Relaxed structures from a DFT study of SiH2 adsorbed on Ru/Si-terminated CsCl-type RuSi(110) precovered with 14.4 Si per nm²

They can include metastable forms and reference structures, such as a clean host or a free molecule. Learned potentials proposed many of the starting structures, and made any amorphous part.

A slab (H2Ru32Si47), relaxed in rev-vdW-DF2 with the first 32 atoms held:
81
Lattice="10.1525 0 0 -3.3842 9.5719 0 0 0 25" pbc="T T F"
Ru 0.846 1.196 6
Si 3.384 1.196 6
Ru 5.922 1.196 6
Si 8.46 1.196 6
Si 0 3.59 6
Ru 2.538 3.59 6
Si 5.076 3.59 6
Ru 7.614 3.59 6
Ru -0.846 5.982 6
Si 1.692 5.982 6
Ru 4.23 5.982 6
Si 6.768 5.982 6
Si -1.692 8.375 6
Ru 0.846 8.375 6
Si 3.384 8.375 6
Ru 5.922 8.375 6
Si 0 0 8.072
Ru 2.538 0 8.072
Si 5.076 0 8.072
Ru 7.614 0 8.072
Ru -0.846 2.393 8.072
Si 1.692 2.393 8.072
Ru 4.23 2.393 8.072
Si 6.768 2.393 8.072
Si -1.692 4.786 8.072
Ru 0.846 4.786 8.072
Si 3.384 4.786 8.072
Ru 5.922 4.786 8.072
Ru -2.538 7.179 8.072
Si 0 7.179 8.072
Ru 2.538 7.179 8.072
Si 5.076 7.179 8.072
Ru 0.857 1.202 10.149
Ru 5.902 1.201 10.146
Ru 2.551 3.593 10.132
Si 5.103 3.619 10.139
Ru 7.618 3.585 10.123
Ru 4.234 5.982 10.138
Si 6.799 6.026 10.137
Si 3.347 8.32 10.145
Ru 0.831 8.378 10.122
Ru 5.942 8.377 10.129
Si 8.427 1.145 10.161
Si 3.413 1.232 10.167
Si -0.019 3.538 10.164
Si 1.649 5.925 10.165
Ru -0.869 5.992 10.181
Si -1.678 8.408 10.172
Si 0.037 0.052 12.21
Ru 2.635 0.1 12.237
Ru 9.155 2.242 12.212
Si 1.732 2.352 12.185
Si 6.744 2.405 12.163
Ru 0.777 4.575 12.223
Si -1.645 4.717 12.184
Si 3.416 4.824 12.204
Ru 6.033 4.924 12.188
Ru 2.368 7.032 12.182
Si 5.067 7.15 12.165
Si -0.071 7.247 12.169
Ru 4.133 9.387 12.171
Si 1.724 9.533 12.173
Ru 4.308 2.569 12.255
Ru -2.526 7.378 12.315
Si 7.512 5.854 14.252
Si 6.519 0.42 14.392
Si 4.289 1.186 14.371
Si -0.172 1.356 14.443
Si 3.233 6.099 14.434
Si 1.05 6.902 14.398
Si 7.839 2.354 14.459
Si 1.211 3.287 14.484
Si 3.712 3.556 14.538
Si 6.09 4.028 14.497
Si -0.365 5.03 14.461
Si 4.441 8.099 14.461
Si 6.777 8.356 14.55
Si -0.282 8.825 14.599
Si -1.852 8.528 16.291
H -1.566 7.311 17.11
H 1.324 0.159 17.156

A slab (H2Ru32Si47), relaxed in rev-vdW-DF2 with the first 32 atoms held:
81
Lattice="10.1525 0 0 -3.3842 9.5719 0 0 0 25" pbc="T T F"
Ru 0.846 1.196 6
Si 3.384 1.196 6
Ru 5.922 1.196 6
Si 8.46 1.196 6
Si 0 3.59 6
Ru 2.538 3.59 6
Si 5.076 3.59 6
Ru 7.614 3.59 6
Ru -0.846 5.982 6
Si 1.692 5.982 6
Ru 4.23 5.982 6
Si 6.768 5.982 6
Si -1.692 8.375 6
Ru 0.846 8.375 6
Si 3.384 8.375 6
Ru 5.922 8.375 6
Si 0 0 8.072
Ru 2.538 0 8.072
Si 5.076 0 8.072
Ru 7.614 0 8.072
Ru -0.846 2.393 8.072
Si 1.692 2.393 8.072
Ru 4.23 2.393 8.072
Si 6.768 2.393 8.072
Si -1.692 4.786 8.072
Ru 0.846 4.786 8.072
Si 3.384 4.786 8.072
Ru 5.922 4.786 8.072
Ru -2.538 7.179 8.072
Si 0 7.179 8.072
Ru 2.538 7.179 8.072
Si 5.076 7.179 8.072
Ru 5.901 1.201 10.146
Ru 2.551 3.592 10.132
Si 5.103 3.618 10.139
Ru 7.618 3.584 10.123
Ru 4.233 5.981 10.138
Si 6.798 6.025 10.137
Si 3.346 8.32 10.145
Ru 0.83 8.378 10.122
Ru 5.942 8.376 10.129
Si 8.427 1.144 10.161
Ru 0.857 1.201 10.15
Si 3.412 1.231 10.167
Si -0.019 3.537 10.164
Si 1.649 5.925 10.165
Ru -0.869 5.991 10.181
Si -1.679 8.408 10.172
Si 0.036 0.051 12.211
Ru 2.635 0.1 12.24
Ru 9.154 2.24 12.212
Si 1.732 2.351 12.185
Si 6.743 2.404 12.162
Ru 0.776 4.574 12.223
Si -1.645 4.716 12.184
Si 3.416 4.823 12.204
Ru 6.032 4.924 12.188
Ru 2.366 7.031 12.182
Si 5.066 7.149 12.164
Si -0.072 7.246 12.169
Ru 4.132 9.386 12.171
Si 1.723 9.532 12.173
Ru 4.307 2.569 12.255
Ru -2.526 7.377 12.316
Si 7.509 5.852 14.253
Si 6.515 0.418 14.391
Si 4.284 1.182 14.368
Si -0.174 1.353 14.443
Si 3.231 6.096 14.434
Si 1.048 6.9 14.398
Si 7.836 2.351 14.458
Si 1.208 3.285 14.483
Si 3.71 3.554 14.539
Si 6.088 4.024 14.496
Si -0.367 5.028 14.461
Si 4.438 8.097 14.46
Si 6.775 8.353 14.551
Si -0.285 8.82 14.601
Si -1.856 8.525 16.293
H -1.573 7.309 17.117
H 1.319 0.158 17.154

A slab (H2Ru32Si47), relaxed in rev-vdW-DF2 with the first 32 atoms held:
81
Lattice="10.1525 0 0 -3.3842 9.5719 0 0 0 25" pbc="T T F"
Ru 0.846 1.196 6
Si 3.384 1.196 6
Ru 5.922 1.196 6
Si 8.46 1.196 6
Si 0 3.59 6
Ru 2.538 3.59 6
Si 5.076 3.59 6
Ru 7.614 3.59 6
Ru -0.846 5.982 6
Si 1.692 5.982 6
Ru 4.23 5.982 6
Si 6.768 5.982 6
Si -1.692 8.375 6
Ru 0.846 8.375 6
Si 3.384 8.375 6
Ru 5.922 8.375 6
Si 0 0 8.072
Ru 2.538 0 8.072
Si 5.076 0 8.072
Ru 7.614 0 8.072
Ru -0.846 2.393 8.072
Si 1.692 2.393 8.072
Ru 4.23 2.393 8.072
Si 6.768 2.393 8.072
Si -1.692 4.786 8.072
Ru 0.846 4.786 8.072
Si 3.384 4.786 8.072
Ru 5.922 4.786 8.072
Ru -2.538 7.179 8.072
Si 0 7.179 8.072
Ru 2.538 7.179 8.072
Si 5.076 7.179 8.072
Si 8.42 1.143 10.148
Ru 0.858 1.196 10.134
Si 3.403 1.233 10.124
Ru 2.544 3.589 10.141
Ru 7.602 3.591 10.115
Si -1.664 8.41 10.132
Ru 0.847 8.367 10.125
Ru 5.929 8.378 10.12
Ru 5.896 1.205 10.175
Si -0.021 3.538 10.168
Si 5.093 3.627 10.155
Si 1.66 5.933 10.166
Ru -0.85 5.971 10.171
Ru 4.236 5.98 10.157
Si 6.804 6.022 10.166
Si 3.363 8.326 10.158
Si 6.705 2.483 12.146
Si 0.036 0.049 12.189
Ru 2.65 0.154 12.191
Ru 9.147 2.239 12.162
Si 1.692 2.373 12.25
Ru 0.76 4.583 12.247
Si -1.666 4.728 12.18
Si 3.342 4.811 12.195
Ru 6.039 4.922 12.229
Ru 2.38 7.025 12.224
Si -0.032 7.221 12.177
Si 5.1 7.152 12.168
Ru -2.462 7.386 12.237
Ru 4.16 9.366 12.213
Si 1.738 9.506 12.175
Ru 4.257 2.599 12.294
Si 4.118 1.071 14.22
Si 7.543 5.987 14.314
Si 6.341 0.17 14.443
Si -0.243 1.321 14.421
Si 7.714 2.049 14.358
Si -0.384 5.221 14.423
Si 3.276 6.172 14.427
Si 4.152 3.779 14.49
Si 1.059 7.076 14.483
Si 4.621 8.103 14.469
Si 7.098 8.403 14.526
Si -0.666 8.807 14.506
Si 0.885 3.332 14.591
Si 6.434 4.027 14.641
Si 2.611 3.387 16.177
H 2.611 2.113 16.966
H 2.547 4.571 17.094
